A Pb-on-Al substitution in wurtzite AlN (#186) (charge +1) was studied in DFT (r2SCAN), where its Pb off-site displacement Δr equals 0.00 Å.